Simulation summary

interstitial O near the interface of amorphous Al2O3 on bixbyite In2O3(001) (2.7 Å into the amorphous Al2O3 from interface 2, bonded to 1 Al + 1 In + 1 O at charge +2, bonded to 3 Al at charge -2) was studied in HSE06 (remark: one site in one model; a metastable level; not converged with the cell's size; its depth differs with its charge; this method missed its lab check), where its ε(+2/+1) above E_V of bixbyite In2O3 equals 1.58 eV, its transition level below conduction band of bixbyite In2O3 (+2/+1) equals 1.02 eV, its thermodynamic transition level ε(+2/+1) relative to the valence band maximum of amorphous Al2O3 equals 1.23 eV and its thermodynamic transition level (+2/+1), energy below the conduction band minimum of amorphous Al2O3 equals 4.21 eV.